DFT results

Crystal; System; Theory; N–C separation at the saddle point for the bond that breaks [angstrom]; Lower bound on the saddle-point imaginary frequency [cm-1]
bare W(110); "reaction C4H10N* → C4H9* + HN* at a full inhibitor layer of butylamine (bound by BuNH2 → C4H10N* + ½ H2; 6.1 per nm²), 1.48 nm² cell"; r²SCAN+rVV10; 2.09; 556